Si0.57Ca0.17B0.14Mg0.12O1.64 glass by r2SCAN+rVV10 (remark: a learned potential made the glass) -> mass density 2.546 g cm⁻³, tensile modulus 66.7 GPa, average cation CN 4.28, bond length averaged over all bonds 1.829 Å, energy of formation ΔE_f -2.99 eV/atom